According to PET-MAD-S 1.6 (machine-learned potential), tetragonal BaPbF4 (space group P4/mmm, no. 123) has a bulk modulus B0 of 68 GPa.
At the PET-OMat-S (machine-learned potential) level, trigonal Al3BP3Sb (space group P3m1, no. 156) (6 GPa) shows a frequency of the lowest Γ-point optical mode (negative values denote imaginary frequencies) of 44.70 cm-1.
According to HSE06+D3, triclinic AsCl2Br (space group P1, no. 1) (4 GPa) has a first-shell As bond distance (max.) of 2.347 Å and a volumetric change of -29.99 %.
According to GGA-PBEsol, orthorhombic InSe (space group Pnnm, no. 58) (remark: doubtful: it relaxed to a cell whose proportions differ from the given one's by over 8%) has a volume of 25.5 A^3/atom.